DFT results

1. NbWMoC3 (Amm2): PBEsol average DOS within approximately ±0.2 eV of the Fermi level 0.493 states/eV per atom, shear modulus (VRH average) 206.6 GPa, VRH Young's modulus 518.1 GPa, Drude plasma energy ħω_p averaged over directions 4.243 eV, ⟨ρλ⟩ (orientational average) 11.37 10⁻¹⁶ Ω m², Hill-averaged Poisson ratio 0.254
2. L12 Pd3Cu: LDA+SOC average DOS within approximately ±0.2 eV of the Fermi level 1.036 states/eV per atom
3. SnInSeS (R3m): PBEsol average DOS within approximately ±0.2 eV of the Fermi level 0.560 states/eV per atom, ⟨vF⟩ 5.378 10⁵ m/s, shear modulus (VRH average) 10.99 GPa, VRH Young's modulus 30.79 GPa, C11 56.05 GPa, C12 41.70 GPa
4. Pd4PtAg4 (I4/mmm), [001] axis strained uniaxially by +1%: r2SCAN average DOS within approximately ±0.2 eV of the Fermi level 0.469 states/eV per atom, strain-induced change in total energy 0.386 meV per atom, uniaxial normal stress (compression negative) 0.695 GPa
5. PdAuCuIn (Pmmm): r2SCAN average DOS within approximately ±0.2 eV of the Fermi level 0.371 states/eV per atom, ⟨vF⟩ 7.785 10⁵ m/s, Drude plasma energy ħω_p averaged over directions 7.137 eV, ⟨ρλ⟩ (orientational average) 9.739 10⁻¹⁶ Ω m²
6. Ti3ZnGa3Ge2 (P-62m): rSCAN average DOS within approximately ±0.2 eV of the Fermi level 0.546 states/eV per atom
7. Ta2GaC MAX phase, biaxial ε∥ = +2.4%, (0001) plane: MS-PBEl average DOS within approximately ±0.2 eV of the Fermi level 0.407 states/eV per atom, strain-induced change in total energy 15.86 meV per atom, mean in-plane stress (negative in compression) 7.375 GPa
8. α′-CoFe: rev-vdW-DF2 average DOS within approximately ±0.2 eV of the Fermi level 0.875 states/eV per atom, ⟨vF⟩ 3.453 10⁵ m/s, DOS spin polarization near EF -62.94 %, largest local magnetic moment (spin contribution) 2.718 Bohr magnetons [experiment: ordered moment = 3 μB (CuZn type, for Fe, ordered state)]